{"formula": "27R-SiC", "xc": "AM05", "hole mass (harmonic mean over directions) [m_e]": 0.621, "experimental value": "SiC (4H, P63mc): hole mass 1 m_e (300 K)"}
{"formula": "LiAgF2", "sg": "R-3m", "case": "-1% uniaxial strain along [1-100]", "xc": "RPBE", "remark": "doubtful", "hole mass (harmonic mean over directions) [m_e]": 1.323}
{"formula": "orthorhombic Pb4SnSeTe4", "sg": "Imm2", "xc": "LAK", "hole mass (harmonic mean over directions) [m_e]": 0.106}
{"formula": "trigonal ordered Mg0.5Zn0.5S0.5Se0.5", "sg": "P3m1", "case": "+1% biaxial strain in the (0001) plane", "xc": "DFT-PBE", "hole mass (harmonic mean over directions) [m_e]": 0.461, "energy relative to the unstrained cell [meV/atom]": 1.363, "mean in-plane stress, positive in tension [GPa]": 1.013}
{"formula": "tetragonal BaPbF4", "sg": "P4/nmm", "xc": "PBE+D3(BJ)", "remark": "doubtful", "hole mass (harmonic mean over directions) [m_e]": 4.059}
{"formula": "rutile-type CaBr2", "sg": "P42/mnm", "case": "at 3 GPa", "xc": "DFT-PBE", "hole mass (harmonic mean over directions) [m_e]": 1.536}
{"formula": "rhombohedral YInO3", "sg": "R3c", "xc": "DFT-PBE", "hole mass (harmonic mean over directions) [m_e]": 2.071}
{"formula": "GeBiSbTe4", "case": "sheet, +1.5% uniaxial strain along a shortest lattice vector", "xc": "DFT-PBEsol", "remark": "doubtful: the gap is so narrow that the bands may be inverted", "hole mass (harmonic mean over directions) [m_e]": 0.432}
{"formula": "GeSiO4", "sg": "P21", "case": "+0.8% biaxial strain in the (001) plane", "xc": "DFT-PBEsol", "remark": "doubtful", "hole mass (harmonic mean over directions) [m_e]": 2.774}
{"formula": "SnGe2C3", "sg": "Cm", "xc": "GLLB-SC", "hole mass (harmonic mean over directions) [m_e]": 0.336}
{"formula": "TiSiO4", "sg": "Ima2", "case": "at 3 GPa", "xc": "DFT-PBE", "remark": "doubtful", "hole mass (harmonic mean over directions) [m_e]": 1.877}
{"formula": "monoclinic Y3AlO6", "sg": "Cm", "case": "-1.2% biaxial strain in the (001) plane", "xc": "DFT-PBE", "hole mass (harmonic mean over directions) [m_e]": 2.847}